Calculated properties

formula, space group, experiment, theory, remark, surface energy σ [J/m²]
silicon carbide(031) surface, Pnma, "SiC (hexagonal, P63mc): mean surface energy 3 J/m²", DFT (r2SCAN), -, 2.45
thallium indium diselenide(0001) surface, R-3m, -, DFT (r2SCAN), may be polar, 0.49